Computed values

GGA-PBEsol gives Mg2RuIn3 (space group R-3m) a formation energy of -0.01 eV per atom. GGA-PBEsol gives Na5LiSb2 (space group P4/mmm) a volume of 25.0 Å³ per atom. MACE-MPA-0 (machine-learned potential) predicts that K2HfRuO6 (space group Fm-3m) has a volume of 13.1 Å³ per atom. GGA-PBEsol gives Zr3TiO (space group Pm-3m) a formation energy of -1.16 eV per atom.